Simulation summary

Q: What does GGA-PBEsol give for rhombohedral BeMg<sub>3</sub>S<sub>4</sub> [R-3m, rhombohedral] (remark: without LO-TO splitting)?
A: The highest-frequency Γ mode without LO–TO splitting is 461 1/cm.

Task: estimate the HLE17 result for GeSi11 [Pmm2].
Answer: calculated energy band gap 1.5 eV

Task: estimate the r²SCAN result for rhombohedral Hg<sub>5</sub>Mg<sub>2</sub>STe<sub>6</sub> [R3m, rhombohedral] (remark: without LO-TO splitting).
Answer: highest-frequency Γ mode without LO–TO splitting 356 1/cm

Q: What does HSE give for CdY2SiO6 [R-3]?
A: The cell volume per atom is 12 Å³/atom.

Task: estimate the r²SCAN result for CsYHgF6 [P312] (+1% uniaxial strain along [0001]).
Answer: lattice parameter a 6.130 Å, c lattice constant 6.242 Å, density ρ 4.384 g/cm^3, average nearest-neighbor distance 2.294 Å, minimum first-shell coordination distance d<sub>min</sub> of Hg 2.316 Å and longest Hg–X distance (X = first-shell neighbor) 2.316 Å

Task: estimate the DFT-LDA result for trigonal Pt<sub>3</sub>NbS<sub>8</sub> [P-3m1, trigonal] (remark: doubtful: it relaxed to a cell whose proportions differ from the given one's by over 8%; without LO-TO splitting).
Answer: highest-frequency Γ mode without LO–TO splitting 352 1/cm

Q: What does r²SCAN give for monoclinic BiSbS<sub>2</sub>O<sub>6</sub>F<sub>2</sub> [Pm, monoclinic]?
A: The cell volume per atom is 17 Å³/atom.

Task: estimate the GGA-PBEsol result for FrRbK2OI2 [I4mm].
Answer: single-crystal elastic constant C33 20.15 GPa, single-crystal elastic constant C44 1.76 GPa and Poisson's ratio ν<sub>H</sub> in the Hill approximation 0.317

Q: What does HSE give for trigonal Ba<sub>2</sub>SeH<sub>2</sub> [P-3m1, trigonal] (on the lattice of Sr2SeH2)?
A: The calculated direct band gap is 2.813 eV.

Q: What does r²SCAN give for SrMoF6 [I4/m]?
A: The lattice parameter a is 6.174 Å, the c lattice constant is 8.736 Å, the density ρ is 2.967 g/cm^3, the average nearest-neighbor distance is 2.011 Å, the minimum first-shell coordination distance d<sub>min</sub> of Sr is 2.400 Å and the longest Sr–X distance (X = first-shell neighbor) is 2.431 Å.

Q: What does GGA-PBEsol give for monoclinic ordered Al<sub>0.25</sub>Ga<sub>0.75</sub>P<sub>0.5</sub>Sb<sub>0.5</sub> [C2, monoclinic]?
A: The softest optical mode frequency at q = 0 (negative if unstable) is 68.27 1/cm.

Task: estimate the WC result for ZrMnCoGe [F-43m] (on the lattice of TiMnCoGe).
Answer: largest atomic spin magnetic moment 0.000 Bohr magnetons

Task: estimate the PET-OMat-S+D3(BJ) (machine-learned potential) result for trigonal HfZnN<sub>2</sub> [P3m1, trigonal] (at 15 GPa).
Answer: cell volume per atom 11 Å³/atom

Q: What does r²SCAN give for tetragonal Co<sub>2</sub>ReTi<sub>3</sub> [P4/mmm, tetragonal]?
A: The softest optical mode frequency at q = 0 (negative if unstable) is 100.5 1/cm.

Q: What does GGA-PBEsol give for tetragonal ordered GaP<sub>0.25</sub>As<sub>0.5</sub>Sb<sub>0.25</sub> [I-4, tetragonal]?
A: The bulk modulus B is 67 GPa.

Task: estimate the optB86b-vdW result for orthorhombic NbPSe [Immm, orthorhombic].
Answer: DOS near E<sub>F</sub> (about ±0.2 eV) 0.519 states/eV per atom

Q: What does GGA-PBEsol give for monoclinic AlAuS<sub>2</sub> [C2, monoclinic]?
A: The modulus of rigidity (Hill average) is 17.22 GPa, the Young's modulus E in the Hill approximation is 44.03 GPa, the Poisson's ratio ν<sub>H</sub> in the Hill approximation is 0.279, the longitudinal wave velocity of the polycrystalline aggregate is 3.178 km s⁻¹ and the polycrystalline shear wave velocity is 1.761 km s⁻¹.

Q: What does HSE give for hexagonal Mn<sub>3</sub>Ge [P6<sub>3</sub>/mmc, hexagonal] (+2.4% biaxial strain in the (0001) plane)?
A: The cell volume per atom is 17 Å³/atom.

Q: What does r²SCAN give for rhombohedral LaKSeTe [R3m, rhombohedral]?
A: The effective mass of electrons is 0.63 m0.

Task: estimate the r²SCAN result for rhombohedral ZnPtSrBa [R3m, rhombohedral].
Answer: ρλ product along [001] 31.84 10⁻¹⁶ Ω m²

Q: What does r²SCAN+SOC give for rhombohedral Sb<sub>3</sub>Se<sub>2</sub> [R-3m, rhombohedral] (on the lattice of Sb3Te2)?
A: The calculated energy band gap is 0.0 eV.

Q: What does DD-RSH-CAM+SOC give for tetragonal BiCs<sub>2</sub>OF<sub>5</sub> [I4mm, tetragonal]?
A: The calculated direct band gap is 7.397 eV.

Task: estimate the PET-OMAD-S+D3(BJ) (machine-learned potential) result for W4S3Se5 [P3m1] (-1.2% biaxial strain in the (0001) plane).
Answer: strain energy per atom 4.654 meV/atom and average in-plane stress (tensile positive) -3.535 GPa

Q: What does r²SCAN give for Mo7Ge [Pm-3]?
A: The electron-phonon mass enhancement parameter λ is 0.741 and the electron mean free path at 300 K is 2.626 nm.